Simulation summary

[r2SCAN, for the best-conducting or the mean polarisation] CuGePSe (R3m) (remark: above a zero of ε1 at 0.53 eV that is too damped to count): energy of the lowest plasmon for the best-conducting or the mean polarisation = 17.83 eV
[r2SCAN, for the best-conducting or the mean polarisation] Sc2Co3Si5 (Ibam) (remark: above a zero of ε1 at 1.48 eV that is too damped to count): energy of the lowest plasmon for the best-conducting or the mean polarisation = 18.97 eV
[r2SCAN, for the best-conducting or the mean polarisation] La4Zn2O (Fd-3m): energy of the lowest plasmon for the best-conducting or the mean polarisation = 11.77 eV
[r2SCAN, for the best-conducting or the mean polarisation] Pr5Bi4Te (R-3m) (remark: above a zero of ε1 at 0.71 eV that is too damped to count): energy of the lowest plasmon for the best-conducting or the mean polarisation = 12.72 eV
[r2SCAN, for the best-conducting or the mean polarisation] V2Mn3Ga (P-3m1) (remark: above a zero of ε1 at 0.88 eV that is too damped to count): energy of the lowest plasmon for the best-conducting or the mean polarisation = 15.88 eV
[r2SCAN, for the best-conducting or the mean polarisation] Ti5Si3N (P63/mcm) (remark: above a zero of ε1 at 0.59 eV that is too damped to count): energy of the lowest plasmon for the best-conducting or the mean polarisation = 17.11 eV
[r2SCAN, for the best-conducting or the mean polarisation] Sr4Nb3O10 (Pbca), wavelength: 633, thickness: 10: energy of the lowest plasmon for the best-conducting or the mean polarisation = 2.05 eV
[r2SCAN, for the best-conducting or the mean polarisation] ScPdBC (P4/nmm) (remark: above a zero of ε1 at 0.51 eV that is too damped to count): energy of the lowest plasmon for the best-conducting or the mean polarisation = 11.84 eV
[r2SCAN, for the best-conducting or the mean polarisation] Tb2Co3Ge5 (Ibam) (remark: above a zero of ε1 at 1.31 eV that is too damped to count): energy of the lowest plasmon for the best-conducting or the mean polarisation = 17.29 eV
[r2SCAN, for the best-conducting or the mean polarisation] TaNb2Au (Cmmm) (remark: above a zero of ε1 at 3.10 eV that is too damped to count): energy of the lowest plasmon for the best-conducting or the mean polarisation = 15.60 eV
[PBEsol, for the best-conducting or the mean polarisation] MgTiIn2 (P4/mmm), wavelength: 633, thickness: 10 (remark: above a zero of ε1 at 0.78 eV that is too damped to count): energy of the lowest plasmon for the best-conducting or the mean polarisation = 12.53 eV
[r2SCAN, for the best-conducting or the mean polarisation] ordered PdIn0.5Al0.5 (Fm-3m): energy of the lowest plasmon for the best-conducting or the mean polarisation = 2.21 eV
[r2SCAN, for the best-conducting or the mean polarisation] Y4GeSe3 (I4/mmm) (remark: above a zero of ε1 at 1.47 eV that is too damped to count): energy of the lowest plasmon for the best-conducting or the mean polarisation = 16.50 eV
[r2SCAN, for the best-conducting or the mean polarisation] Th3Ni3Sn4 (I-43d) (remark: above a zero of ε1 at 1.16 eV that is too damped to count): energy of the lowest plasmon for the best-conducting or the mean polarisation = 14.46 eV
[r2SCAN, for the best-conducting or the mean polarisation] Fe4AlSi3 (R3) (remark: above a zero of ε1 at 0.46 eV that is too damped to count): energy of the lowest plasmon for the best-conducting or the mean polarisation = 21.60 eV
[PBEsol, for the best-conducting or the mean polarisation] Ta2Ru (I4/mmm), wavelength: 633, thickness: 10 (remark: above a zero of ε1 at 1.61 eV that is too damped to count): energy of the lowest plasmon for the best-conducting or the mean polarisation = 15.32 eV
[r2SCAN, for the best-conducting or the mean polarisation] Y2SbTe (R-3m): energy of the lowest plasmon for the best-conducting or the mean polarisation = 1.36 eV
[r2SCAN, for the best-conducting or the mean polarisation] MgPd2In2 (P-3m1) (remark: above a zero of ε1 at 2.06 eV that is too damped to count): energy of the lowest plasmon for the best-conducting or the mean polarisation = 12.19 eV
[r2SCAN, for the best-conducting or the mean polarisation] Pr3Rh7Pd2 (R-3m): energy of the lowest plasmon for the best-conducting or the mean polarisation = 9.93 eV
[r2SCAN, for the best-conducting or the mean polarisation] TmCoSi2 (Cmcm) (remark: above a zero of ε1 at 2.14 eV that is too damped to count): energy of the lowest plasmon for the best-conducting or the mean polarisation = 17.76 eV
[r2SCAN, for the best-conducting or the mean polarisation] CrB-type vanadium monoboride (remark: above a zero of ε1 at 0.94 eV that is too damped to count): energy of the lowest plasmon for the best-conducting or the mean polarisation = 12.03 eV
[r2SCAN, for the best-conducting or the mean polarisation] La2YC6 (C2/m): energy of the lowest plasmon for the best-conducting or the mean polarisation = 2.91 eV
[r2SCAN, for the best-conducting or the mean polarisation] In2Sn (C2/m): energy of the lowest plasmon for the best-conducting or the mean polarisation = 11.68 eV
[PBEsol, for the best-conducting or the mean polarisation] MgHf3N4 (Pm-3m), wavelength: 633, thickness: 10: energy of the lowest plasmon for the best-conducting or the mean polarisation = 2.53 eV
[r2SCAN+rVV10, for the best-conducting or the mean polarisation] Bi4GaTe7 (P-3m1) (remark: above a zero of ε1 at 0.19 eV that is too damped to count): energy of the lowest plasmon for the best-conducting or the mean polarisation = 16.33 eV
[r2SCAN+rVV10, for the best-conducting or the mean polarisation] Hf5ZnSb3 (P63/mcm) (remark: above a zero of ε1 at 0.60 eV that is too damped to count): energy of the lowest plasmon for the best-conducting or the mean polarisation = 18.36 eV
[r2SCAN, for the best-conducting or the mean polarisation] HfTa3C2 (P-3m1) (remark: above a zero of ε1 at 0.96 eV that is too damped to count): energy of the lowest plasmon for the best-conducting or the mean polarisation = 21.39 eV
[r2SCAN, for the best-conducting or the mean polarisation] Ti4C3N (R-3m) (remark: above a zero of ε1 at 1.27 eV that is too damped to count): energy of the lowest plasmon for the best-conducting or the mean polarisation = 12.19 eV
[r2SCAN, for the best-conducting or the mean polarisation] Sc3Rh2Ga9 (Immm) (remark: above a zero of ε1 at 0.64 eV that is too damped to count): energy of the lowest plasmon for the best-conducting or the mean polarisation = 15.19 eV
[r2SCAN, for the best-conducting or the mean polarisation] Hf4ZrC4 (P-1) (remark: above a zero of ε1 at 0.82 eV that is too damped to count): energy of the lowest plasmon for the best-conducting or the mean polarisation = 20.04 eV
[r2SCAN, for the best-conducting or the mean polarisation] MnP-type platinum monogermanide, wavelength: 1064, thickness: 10 (remark: above a zero of ε1 at 1.43 eV that is too damped to count): energy of the lowest plasmon for the best-conducting or the mean polarisation = 19.09 eV
[r2SCAN, for the best-conducting or the mean polarisation] Nb5W4 (I4/mmm) (remark: above a zero of ε1 at 2.45 eV that is too damped to count): energy of the lowest plasmon for the best-conducting or the mean polarisation = 14.38 eV